Computed values

Crystal, Space group, Functional, Remark, ΔH_mix relative to MgCo6Ge6 (P6/mmm) and MgCo6Si6 (P6/mmm) [meV atom⁻¹]
MgCo6Si2Ge4, "P-6m2, no. 187", DFT-r2SCAN, doubtful: the cell and its end members may not have kept one structure, -1.754